Simulation summary

## HF₂⁻ attack, with NH₄⁺, on the Si-Si bond of Si(OH)-Si in water, at a corner site of a ten-atom Si cluster capped with H that models a Si(111) surface, reactants plus 3 explicit H2O, preformed etchant complex conc. 1 M, associative mechanism
ωB97M-V/SMD//B3LYP-D4 results
remark: this method missed its lab check
Gibbs free energy of association of the separated reactants into the reactant complex at 25 °C: 17.8 kJ mol⁻¹
Gibbs free energy change at 25 °C from the separated reactants to transition state 1 (Si-F bond-forming step): 53.4 kJ mol⁻¹
ΔG of the first intermediate (adduct) vs. separated reactants at 25 °C: 43.8 kJ mol⁻¹
ΔG(separated reactants → Int2) at 25 °C, with the bond cleaved and a new substituent on the central atom: 56.7 kJ mol⁻¹
free energy at 25 °C of the third activated complex (2 hydrogen transfers) with the separated reactants taken as zero: 75.5 kJ mol⁻¹
relative free energy of the product complex (PC) at 25 °C, with the sum of the isolated reactants set to zero: -63.1 kJ mol⁻¹